Simulation summary

We ran r2SCAN meta-GGA on a (110)-oriented surface of Au7Rb3 (Cmmm) (outermost layer a half-occupied layer of RbAu, subsurface Rb) and found that its outward relaxation of surface Rb atoms relative to the slab center is 0.06 angstrom and its outward relaxation of surface Au atoms relative to the slab center is -0.12 angstrom.